1. ordered Sr₀.₅Ca₀.₅Se (space group P6₃/mmc, hexagonal): r²SCAN+rVV10 avg. Bader vol. (Sr) 20.0 Å^3, avg. Bader vol. (Ca) 13.9 Å^3, avg. Bader vol. (Se) 39.1 Å^3
2. Mg₂Al₃Ge (space group R3̄m, rhombohedral): r2SCAN avg. Bader vol. (Mg) 7.1 Å^3, avg. Bader vol. (Al) 21.3 Å^3, avg. Bader vol. (Ge) 31.5 Å^3